First-principles data

[Bi(C2O4)(H2O)6]⁺ cation in water, square antiprismatic, singlet, ligand bound by 2 carboxyl O; ligand, in any protonation state: oxalate; B3LYP-D4/C-PCM with no outer waters; shortest bond length from Bi to the ligand's carboxyl O: 2.321 Å; longest bond length from Bi to the ligand's carboxyl O: 2.345 Å; shortest bond length from Bi to water: 2.504 Å; longest bond length from Bi to water: 2.704 Å